dissociation of adsorbed IrF6 into adsorbed IrF5 and F on O-precovered Ir(211) (7.3 O atoms per nm²), 1.09 nm² cell / rev-vdW-DF2 (remark: the layer rearranges into a higher form than its reference, and a lower one may exist) / transition-state Ir–F bond length for the bond being broken: 2.71 Å / imaginary frequency of the transition state (magnitude, rigid slab): 70 cm-1 / net adsorbate charge at the transition state from Bader analysis: -1.19 e / ZPE difference between transition state and initial state: -0.01 eV
reaction IrF6* → IrF5* + F* on Si-terminated IrSi(011) (axes b < a < c) precovered with 7.6 I per nm², 1.57 nm² cell / rev-vdW-DF2 (remark: the layer rearranges into a higher form than its reference, and a lower one may exist) / transition-state Ir–F bond length for the bond being broken: 2.64 Å / imaginary frequency of the transition state (magnitude, rigid slab): 44 cm-1 / net adsorbate charge at the transition state from Bader analysis: -2.20 e / ZPE difference between transition state and initial state: -0.01 eV